Simulation summary

[HSEsol] 4H-SiC (P6_3mc, no. 186), scandium-gallium pair (ScSi–GaSi), most stable configuration of each charge state (remark: the pair may not be bound; not checked against measurements): P_min (q = -2, EF at VBM), lowest principal value of the elastic dipole tensor Pij (P > 0 for expansion) = 19.1 eV, intermediate principal value of the elastic dipole tensor (positive = expansive) for charge state -2, Fermi level at the VBM = 20.9 eV, maximum principal elastic dipole, charge -2, EF − E_VBM = 0 (positive for expansion) = 22.9 eV
[HSE] AlN, magnesium-lithium pair (MgAl–LiAl), most stable configuration of each charge state (remark: the pair may not be bound; not checked against measurements): P_min (q = -2, EF at VBM), lowest principal value of the elastic dipole tensor Pij (P > 0 for expansion) = -5.3 eV, intermediate principal value of the elastic dipole tensor (positive = expansive) for charge state -2, Fermi level at the VBM = 22.0 eV, maximum principal elastic dipole, charge -2, EF − E_VBM = 0 (positive for expansion) = 22.2 eV